* Hg3TeS2 [C2], constrained to the Cd3TeS2 lattice: HSE06 (remark: without LO-TO splitting) top zone-centre optical mode 336 cm^-1
* Ir5Re [Cmmm], +3% equibiaxial strain in (001), other strain components zero: PBEsol (remark: without LO-TO splitting) top zone-centre optical mode 180 cm^-1
* Ca2BeSbBi [Cmc2_1]: PBEsol (remark: without LO-TO splitting) top zone-centre optical mode 373 cm^-1
* ε-tantalum nitride [P-62m], at a pressure of 6 GPa: PET-MAD-S 1.6 (machine-learned potential) (remark: without LO-TO splitting) top zone-centre optical mode 737 cm^-1
* KCsS [P4/nmm]: PBEsol (remark: without LO-TO splitting) top zone-centre optical mode 188 cm^-1
* TlCdSbCl6 [P312]: MACE-MPA-0 (machine-learned potential) (remark: without LO-TO splitting) top zone-centre optical mode 244 cm^-1
* ruthenium monoboride [P-6m2]: r²SCAN (remark: without LO-TO splitting) top zone-centre optical mode 545 cm^-1
* Pt2PdTeS4Se [P1]: r²SCAN+D3(BJ) (remark: without LO-TO splitting) top zone-centre optical mode 332 cm^-1
* Al4GaN2P3 [I-4m2], +1.6% equibiaxial strain in (001), other strain components zero: r²SCAN (remark: without LO-TO splitting) top zone-centre optical mode 593 cm^-1
* aluminum sulfide [C2/m]: r²SCAN (remark: without LO-TO splitting) top zone-centre optical mode 498 cm^-1
* Hg2Cd2BeSe5 [I-4m2]: PET-OMat-S (machine-learned potential) (remark: without LO-TO splitting) top zone-centre optical mode 439 cm^-1
* AlFe2Mn [Fm-3m]: r²SCAN (remark: not the ground state; doubtful; without LO-TO splitting) top zone-centre optical mode 316 cm^-1
* AlGaO3 [P2_1/m]: PBEsol (remark: without LO-TO splitting) top zone-centre optical mode 812 cm^-1
* GeO2 [P-3m1]: rev-vdW-DF2 (remark: without LO-TO splitting) top zone-centre optical mode 590 cm^-1; vs experiment: GeO2 (rutile, P42/mnm): highest zone-centre phonon 870 cm⁻¹ (single crystal, B2g, Raman)
* lithium zinc phosphate [I-4], uniaxial ε_[100] = +1%, ε_⊥ = 0: PBEsol (remark: without LO-TO splitting) top zone-centre optical mode 999 cm^-1
* AlV2 [Cmcm], at a pressure of 6 GPa: PBEsol (remark: without LO-TO splitting) top zone-centre optical mode 412 cm^-1